{"compound": "adsorbate-free Si(001)-(2x1)", "system": "band of the bend of SiH bonded to B, C and two Si (the higher in wavenumber of 2 such; one mode per cell) at the reacting site after the step BH3(g) → BH2* + H* (at the two atoms of one dimer (bare Si and bare C)), simulation cell of 2.4 nm²", "method": "r²SCAN+rVV10", "remark": "the product may have lower forms", "band position (harmonic approximation) [1/cm]": 672}
{"compound": "hydroxylated monoclinic HfO2(001), with 7.6 bridging OH per nm²", "system": "band of the antisymmetric Hf-O stretch of OH bonded to two Hf (3 modes per cell) at the reacting site before the step O-H* + (O)2HfCl2* → (O)3HfCl* + HCl (earlier: HfCl4 binds at O-H and loses Cl as HCl, then the grafted group loses Cl as HCl to another O-H; one surface proton had also moved), 1.1 nm² cell", "method": "DFT (PBEsol)", "remark": "such values missed their lab check in r2SCAN+rVV10; less sure, as it couples to atoms that were held", "intensity-weighted harmonic frequency ΣI_iω_i/ΣI_i [1/cm]": 528}
{"compound": "SiO2(101) (α-cristobalite, 4.9 single silanols/nm²)", "system": "band of the bend of OH bonded to Hf and Si (one mode per cell) at the reacting site before the step O-Hf(NEtMe)(OH)2* + H2O → O-Hf(OH)3* + HNEtMe (earlier: Hf(NEtMe)4 binds at O-H and loses NEtMe as HNEtMe, then H2O replaces the grafted group's NEtMe with OH, releasing HNEtMe (twice)), simulation cell of 1.6 nm²", "method": "rev-vdW-DF2", "remark": "such values missed their lab check in r2SCAN+rVV10", "band position (harmonic approximation) [1/cm]": 954}
{"compound": "Mo(110)-(2×1)-O surface, 0.5 ML O in threefold hollows", "system": "band of the S-H stretch of SH bonded to three Mo (one mode per cell) at the reacting site after the step H2S → SH* + H* (H2S dissociates at a bond to H), simulation cell of 1.1 nm²", "method": "rev-vdW-DF2", "remark": "such values missed their lab check in r2SCAN+rVV10; the product may have lower forms", "band position (harmonic approximation) [1/cm]": 2380}
{"compound": "bare α-Al2O3(0001)", "system": "band of the Mo-O stretch of O bonded to two Al and Mo (mixed with the Al-O stretch of O bonded to two Al and Mo; one mode per cell) at the reacting site after the step MoCl5 → MoCl4* + Cl*, 1.4 nm² cell", "method": "r²SCAN+rVV10", "remark": "such values missed their lab check in r2SCAN+rVV10; the product may have lower forms", "band position (harmonic approximation) [1/cm]": 770}
{"compound": "rutile SnO2", "space_group": "P42/mnm", "system": "N on O's site next to interstitial H, charge 0, Cs symmetry, local vibrational mode: the 2nd highest of 4, a bend or wag of H across its bond to N", "method": "HSE06 at r²SCAN's lattice", "harmonic wavenumber ν̃ [1/cm]": 1223}
{"compound": "amorphous Si3N4 surface carrying 4.3 × 10¹⁴ NH2/cm² and 4.3 × 10¹⁴ NH/cm²", "system": "band of the scissor of NH2 bonded to Si (3 modes per cell) at the reacting site before the step N-H* + Hf(NMe2)4 → N-Hf(NMe2)3* + HNMe2, simulation cell of 1.2 nm²", "method": "r²SCAN+rVV10", "remark": "such values missed their lab check in r2SCAN+rVV10; one small patch, and a learned potential made the glass", "intensity-weighted harmonic frequency ΣI_iω_i/ΣI_i [1/cm]": 1542, "harmonic frequency with H replaced by D [1/cm]": 1159}
{"compound": "dimerized Ge(100)-(2×1) slab with one Ge–SH and one Ge–H bond per dimer (all Ge–SH on the same side of the row)", "system": "band of the Ge-S stretch of SH bonded to Ge (2 modes per cell) at the reacting site before the step S-H* + HfCl4 → S-HfCl3* + HCl, simulation cell of 1.3 nm²", "method": "DFT (PBEsol)", "intensity-weighted harmonic frequency ΣI_iω_i/ΣI_i [1/cm]": 372}
{"compound": "ZB InP", "system": "P-site C complexed with In-site Si, charge 0, C3v symmetry, local vibrational mode: the 5th highest of 6 found about its light atoms, in a phonon gap", "method": "DFT (r2SCAN)", "remark": "its lab check passed, but had no case like this; further local modes may be missing", "harmonic wavenumber ν̃ [1/cm]": 229, "harmonic frequency with ¹³C substituted for ¹²C at the defect C atom [1/cm]": 228, "wavenumber ν̃ in the harmonic approximation (Si-30 replacing Si-28 on the defect's Si site) [1/cm]": 227}
{"compound": "clean (111) surface of rhodium", "system": "band of the symmetric Ru-C stretch of CH bonded to two C and Ru (one mode per cell) at the reacting site after the step RuCp2 → Ru(C5H5)* + C5H5*, simulation cell of 1.0 nm²", "method": "rev-vdW-DF2", "remark": "such values missed their lab check in r2SCAN+rVV10; the product may have lower forms", "band position (harmonic approximation) [1/cm]": 310}
{"compound": "amorphous InGaZnO4 with 6.9 OH per nm²", "system": "band of the Ga-O stretch of OH bonded to Ga (the higher in wavenumber of 2 such; one mode per cell) at the reacting site before the step O-H* + O-AlMe2* → (O)2AlMe* + CH4 (earlier: AlMe3 monomer binds at O-H and loses Me as CH4), 1.2 nm² cell", "method": "rev-vdW-DF2", "remark": "such values missed their lab check in r2SCAN+rVV10; one small patch, and a learned potential made the glass", "band position (harmonic approximation) [1/cm]": 641}
{"compound": "clean (111) surface of iridium", "system": "band of the symmetric Ru-O stretch of O bonded to Ir and Ru (one mode per cell) at the reacting site after the step RuO4 → RuO3* + O*, simulation cell of 1.0 nm²", "method": "rev-vdW-DF2", "remark": "such values missed their lab check in r2SCAN+rVV10; the product may have lower forms", "band position (harmonic approximation) [1/cm]": 674}
{"compound": "wurtzite GaN", "space_group": "P6_3mc, No. 186", "system": "Ga-site Fe complexed with N-site S, charge 0, Cs symmetry, local vibrational mode: the 3rd highest of 3, in a phonon gap", "method": "RPBE at r²SCAN's lattice", "remark": "its lab check passed, but had no case like this", "harmonic wavenumber ν̃ [1/cm]": 396}
{"compound": "H-terminated 4H-SiC(0001) (one H per surface Si atom)", "system": "band of the symmetric Hf-N stretch of N bonded to two C and Hf (mixed with the rock of CH3 bonded to N; symmetric N-C stretch of CH3 bonded to N; one mode per cell) at the reacting site after the step Si-H* + Hf(NMe2)4 → Si-Hf(NMe2)3* + HNMe2, simulation cell of 1.0 nm²", "method": "rev-vdW-DF2", "remark": "the product may have lower forms", "band position (harmonic approximation) [1/cm]": 535}
{"compound": "clean (0001) surface of ruthenium", "system": "band of the antisymmetric deformation of CH3 bonded to C (4 modes per cell) at the reacting site before the step ZnEt* → Zn* + Et* (earlier: ZnEt2 dissociates at its bond to Et), simulation cell of 1.0 nm²", "method": "DFT (PBEsol)", "remark": "such values missed their lab check in r2SCAN+rVV10", "intensity-weighted harmonic frequency ΣI_iω_i/ΣI_i [1/cm]": 1397}
{"compound": "zinc-blende GaAs", "space_group": "F-43m, No. 216", "system": "As on the Ga site complexed with Ga-site B, charge +2, Cs symmetry, local vibrational mode: the highest of 3", "method": "HSE06 at r²SCAN's lattice", "harmonic vibrational frequency (64-site supercell, single k-point) [1/cm]": 552}